Simulation summary

DFT-r2SCAN predicts that an O atom (bonded to 3 Ga at 1.81 to 1.91 Å) in amorphous In-Ga-Zn oxide (In:Ga:Zn = 1:4:1) (defect-free, quenched sample 8) (remark: such values missed their lab check; a learned potential made the glass) has a quadrupole coupling C_Q of ¹⁷O of 5.17 MHz and a field-gradient asymmetry η of 0.20.